Calculated properties

amorphous InGaO_x (In/Ga = 3/1), O atom (bonded to 4 In; 3.82 Å from the defect) at interstitial H (charge -1; as a hydroxyl; nearest metals In at 2.6 Å, In at 2.6 Å, In at 3.0 Å, In at 3.0 Å and Ga at 3.2 Å) by LAK on r2SCAN geometries (remark: such values missed their lab check; a learned potential made the glass; it may ionize in a larger cell; metals trap two of the electrons, and in HSE06 such forms are almost never as stable as charge +1; includes a lasting rearrangement of the glass) → electric quadrupole coupling constant C_Q of the O-17 nucleus -1.03 MHz
amorphous InGaO_x (In/Ga = 1/1), O atom (bonded to 2 In and 1 Ga; 3.83 Å from the defect) at interstitial H (charge -1; as a hydroxyl; nearest metals Ga at 2.3 Å, Ga at 2.6 Å, In at 2.6 Å, Ga at 2.7 Å and In at 2.7 Å) by HSE06 on r2SCAN geometries (remark: such values missed their lab check; a learned potential made the glass; metals trap two of the electrons, and in HSE06 such forms are almost never as stable as charge +1; includes a lasting rearrangement of the glass) → electric quadrupole coupling constant C_Q of the O-17 nucleus 5.44 MHz
amorphous InGaO_x (In/Ga = 2/1), O atom (bonded to 3 In and 1 Ga at 1.97 to 2.41 Å), non-defective cell, melt-quench realization 8 by r2SCAN meta-GGA (remark: such values missed their lab check; a learned potential made the glass) → electric quadrupole coupling constant C_Q of the O-17 nucleus -2.97 MHz, asymmetry parameter η of the electric field gradient tensor 0.73
amorphous InGaO_x (In/Ga = 1/2), O atom (bonded to 2 In and 1 Ga; 2.72 Å from the defect) at an O vacancy holding one H (charge +1; as H on metal; the missing O was bonded to 1 In and 2 Ga; nearest metals Ga at 1.8 Å, Ga at 1.9 Å, In at 2.1 Å, Ga at 3.0 Å and Ga at 3.3 Å) by HSE06 on r2SCAN geometries (remark: such values missed their lab check; a learned potential made the glass) → electric quadrupole coupling constant C_Q of the O-17 nucleus 4.90 MHz
amorphous In-Zn oxide (In:Zn = 5:1), O atom (bonded to 3 In; 2.65 Å from the defect) at an O vacancy with one H 2.3 Å away (charge -1; as H on metal; the missing O was bonded to 1 In and 2 Zn; the metals nearest to the vacant site are Zn at 1.5 Å, Zn at 1.6 Å, In at 1.8 Å, In at 3.0 Å and In at 3.7 Å) by r2SCAN meta-GGA (remark: such values missed their lab check; a learned potential made the glass; it may ionize in a larger cell; metals trap two of the electrons, and in HSE06 such forms are almost never as stable as charge +1) → electric quadrupole coupling constant C_Q of the O-17 nucleus 3.12 MHz, asymmetry parameter η of the electric field gradient tensor 0.75
amorphous In-Ga-Zn oxide (In:Ga:Zn = 1:4:1), O atom (bonded to 1 In, 2 Ga and 1 Zn at 1.81 to 2.42 Å), defect-free, quenched sample 6 by HSE06 on r2SCAN geometries (remark: such values missed their lab check; a learned potential made the glass) → electric quadrupole coupling constant C_Q of the O-17 nucleus 4.23 MHz
amorphous InGaO_x (In/Ga = 1/5), O atom (bonded to 2 In and 1 Ga; 3.56 Å from the defect) at an O vacancy holding one H (charge +1; as H on metal; the missing O was bonded to 1 In and 2 Ga; nearest metals Ga at 1.6 Å, Ga at 2.0 Å, In at 2.5 Å, Ga at 3.3 Å and Ga at 3.6 Å) by r2SCAN meta-GGA (remark: such values missed their lab check; a learned potential made the glass) → electric quadrupole coupling constant C_Q of the O-17 nucleus 6.22 MHz, asymmetry parameter η of the electric field gradient tensor 0.29
amorphous InGaZnO_x (In/Ga/Zn molar ratio 1/2/1), O atom (bonded to 1 In, 1 Ga and 1 Zn; 2.19 Å from the defect) at interstitial H (charge +1; as a hydroxyl; nearest metals Ga at 2.5 Å, Ga at 2.5 Å, Zn at 2.9 Å, In at 3.0 Å and In at 3.9 Å) by LAK on r2SCAN geometries (remark: such values missed their lab check; a learned potential made the glass) → electric quadrupole coupling constant C_Q of the O-17 nucleus 4.12 MHz
amorphous In-Ga-Zn oxide (In:Ga:Zn = 5:1:6), O atom (bonded to 1 In, 1 Ga and 2 Zn; 2.63 Å from the defect) at an O vacancy (charge 0; the missing O was bonded to 1 In, 1 Ga and 2 Zn; nearest metals Ga at 1.4 Å, Zn at 1.6 Å, Zn at 1.7 Å, In at 2.7 Å and Zn at 3.3 Å) by r2SCAN meta-GGA (remark: such values missed their lab check; a learned potential made the glass) → electric quadrupole coupling constant C_Q of the O-17 nucleus -2.58 MHz, asymmetry parameter η of the electric field gradient tensor 0.62
amorphous InZnO_x (In/Zn = 2/1), O atom (bonded to 2 In and 2 Zn; 2.73 Å from the defect) at an O vacancy holding one H (charge +1; as H on metal; the missing O was bonded to 2 In and 1 Zn; nearest metals Zn at 1.8 Å, In at 2.1 Å, In at 2.6 Å, In at 3.7 Å and Zn at 3.8 Å) by r2SCAN meta-GGA (remark: such values missed their lab check; a learned potential made the glass; includes a lasting rearrangement of the glass) → electric quadrupole coupling constant C_Q of the O-17 nucleus 1.50 MHz, asymmetry parameter η of the electric field gradient tensor 0.59
amorphous InGaZnO4, O atom (bonded to 1 In and 2 Ga; 2.58 Å from the defect) at interstitial H (charge +1; as a hydroxyl; nearest metals Zn at 2.6 Å, In at 2.6 Å, Ga at 2.6 Å, In at 2.7 Å and Zn at 2.8 Å) by HSE06 on r2SCAN geometries (remark: such values missed their lab check; a learned potential made the glass; includes a lasting rearrangement of the glass) → electric quadrupole coupling constant C_Q of the O-17 nucleus 5.42 MHz
amorphous Ga-Zn oxide (Ga:Zn = 5:1), O atom (bonded to 2 Ga and 1 Zn; 3.08 Å from the defect) at interstitial H (charge -1; as H on metal; nearest metals Ga at 1.6 Å, Ga at 2.3 Å, Ga at 2.8 Å, Ga at 2.9 Å and Zn at 3.0 Å) by LAK on r2SCAN geometries (remark: such values missed their lab check; a learned potential made the glass; usually not the lowest form at this charge) → electric quadrupole coupling constant C_Q of the O-17 nucleus 6.07 MHz
amorphous InGaZnO_x (In/Ga/Zn molar ratio 3/1/1), O atom (bonded to 2 In and 1 Ga at 1.83 to 2.09 Å), non-defective cell, melt-quench realization 7 by r2SCAN meta-GGA (remark: such values missed their lab check; a learned potential made the glass) → electric quadrupole coupling constant C_Q of the O-17 nucleus 5.47 MHz, asymmetry parameter η of the electric field gradient tensor 0.22
amorphous InGaZnO_x (In/Ga/Zn molar ratio 3/2/1), O atom (bonded to 3 In and 1 Zn; 3.59 Å from the defect) at an O vacancy holding one H (charge -1; as H on metal; the missing O was bonded to 1 In, 2 Ga and 1 Zn; nearest metals Ga at 1.8 Å, In at 1.9 Å, Ga at 2.3 Å, Zn at 2.3 Å and Ga at 3.5 Å) by LAK on r2SCAN geometries (remark: such values missed their lab check; a learned potential made the glass; metals trap two of the electrons, and in HSE06 such forms are almost never as stable as charge +1) → electric quadrupole coupling constant C_Q of the O-17 nucleus 2.23 MHz
amorphous InGaZnO_x (In/Ga/Zn molar ratio 2/3/1), O atom (bonded to 3 In at 2.05 to 2.17 Å), non-defective cell, melt-quench realization 8 by r2SCAN meta-GGA (remark: such values missed their lab check; a learned potential made the glass) → electric quadrupole coupling constant C_Q of the O-17 nucleus 5.72 MHz, asymmetry parameter η of the electric field gradient tensor 0.23
amorphous In-Ga-Zn oxide (In:Ga:Zn = 10:1:1), O atom (bonded to 4 In at 2.07 to 2.37 Å), defect-free, quenched sample 5 by r2SCAN meta-GGA (remark: such values missed their lab check; a learned potential made the glass) → electric quadrupole coupling constant C_Q of the O-17 nucleus 1.99 MHz, asymmetry parameter η of the electric field gradient tensor 0.51
amorphous GaZnO_x (Ga/Zn = 2/1), O atom (bonded to 2 Ga and 1 Zn; 3.92 Å from the defect) at interstitial H (charge +1; as a hydroxyl; nearest metals Zn at 2.4 Å, Zn at 2.5 Å, Ga at 2.6 Å, Zn at 2.7 Å and Ga at 3.0 Å) by r2SCAN meta-GGA (remark: such values missed their lab check; a learned potential made the glass; includes a lasting rearrangement of the glass) → electric quadrupole coupling constant C_Q of the O-17 nucleus 5.51 MHz, asymmetry parameter η of the electric field gradient tensor 0.12
amorphous InGaZnO_x (In/Ga/Zn molar ratio 4/1/1), O atom (bonded to 4 In at 2.13 to 2.32 Å), non-defective cell, melt-quench realization 7 by HSE06 on r2SCAN geometries (remark: such values missed their lab check; a learned potential made the glass) → electric quadrupole coupling constant C_Q of the O-17 nucleus 2.34 MHz
amorphous GaZnO_x (Ga/Zn = 1/5), O atom (bonded to 1 Ga and 2 Zn at 1.87 to 1.95 Å), non-defective cell, melt-quench realization 7 by r2SCAN meta-GGA (remark: such values missed their lab check; a learned potential made the glass) → electric quadrupole coupling constant C_Q of the O-17 nucleus 4.62 MHz, asymmetry parameter η of the electric field gradient tensor 0.68
amorphous In-Ga-Zn oxide (In:Ga:Zn = 1:1:2), O atom (bonded to 1 In and 2 Ga; 3.23 Å from the defect) at an O vacancy (charge 0; the missing O was bonded to 1 In and 2 Zn; nearest metals Zn at 1.6 Å, Zn at 1.6 Å, In at 2.1 Å, Zn at 2.8 Å and In at 3.0 Å) by r2SCAN meta-GGA (remark: such values missed their lab check; a learned potential made the glass) → electric quadrupole coupling constant C_Q of the O-17 nucleus 5.71 MHz, asymmetry parameter η of the electric field gradient tensor 0.43
a-Ga2O3, O atom (bonded to 3 Ga; 2.86 Å from the defect) at an O vacancy holding one H (charge +1; as H on metal; the missing O was bonded to 3 Ga; nearest metals Ga at 1.9 Å, Ga at 2.2 Å, Ga at 2.2 Å, Ga at 3.2 Å and Ga at 3.4 Å) by HSE06 on r2SCAN geometries (remark: such values missed their lab check; a learned potential made the glass) → electric quadrupole coupling constant C_Q of the O-17 nucleus 5.98 MHz
amorphous GaZnO_x (Ga/Zn = 1/1), O atom (bonded to 1 Ga and 3 Zn at 1.84 to 2.17 Å), non-defective cell, melt-quench realization 5 by HSE06 on r2SCAN geometries (remark: such values missed their lab check; a learned potential made the glass) → electric quadrupole coupling constant C_Q of the O-17 nucleus 3.30 MHz
amorphous InGaZnO_x (In/Ga/Zn molar ratio 1/3/6), O atom (bonded to 4 Zn; 2.85 Å from the defect) at interstitial H (charge -1; as H on metal; nearest metals Zn at 1.6 Å, Zn at 1.9 Å, Zn at 2.7 Å, Ga at 2.9 Å and Zn at 3.3 Å) by HSE06 on r2SCAN geometries (remark: such values missed their lab check; a learned potential made the glass; usually not the lowest form at this charge; includes a lasting rearrangement of the glass) → electric quadrupole coupling constant C_Q of the O-17 nucleus 3.00 MHz
amorphous Ga-Zn oxide (Ga:Zn = 1:2), O atom (bonded to 1 Ga and 2 Zn; 2.71 Å from the defect) at an O vacancy with one H 2.1 Å away (charge +1; as H on metal; the missing O was bonded to 3 Ga; the metals nearest to the vacant site are Ga at 1.9 Å, Ga at 2.2 Å, Ga at 2.4 Å, Zn at 2.6 Å and Zn at 2.7 Å) by LAK on r2SCAN geometries (remark: such values missed their lab check; a learned potential made the glass) → electric quadrupole coupling constant C_Q of the O-17 nucleus -4.31 MHz
amorphous InGaZnO_x (In/Ga/Zn molar ratio 1/1/4), O atom (bonded to 1 In and 3 Zn at 1.90 to 2.06 Å), non-defective cell, melt-quench realization 6 by HSE06 on r2SCAN geometries (remark: such values missed their lab check; a learned potential made the glass) → electric quadrupole coupling constant C_Q of the O-17 nucleus 1.91 MHz
amorphous InZnO_x (In/Zn = 1/2), O atom (bonded to 2 In and 2 Zn; 2.76 Å from the defect) at an O vacancy (charge +2; the missing O was bonded to 2 In and 2 Zn; nearest metals Zn at 2.2 Å, Zn at 2.7 Å, In at 2.8 Å, In at 3.0 Å and Zn at 3.1 Å) by HSE06 on r2SCAN geometries (remark: such values missed their lab check; a learned potential made the glass) → electric quadrupole coupling constant C_Q of the O-17 nucleus -1.83 MHz
a-In2O3, O atom (bonded to 3 In at 2.05 to 2.08 Å), non-defective cell, melt-quench realization 5 by r2SCAN meta-GGA (remark: such values missed their lab check; a learned potential made the glass) → electric quadrupole coupling constant C_Q of the O-17 nucleus 4.99 MHz, asymmetry parameter η of the electric field gradient tensor 0.51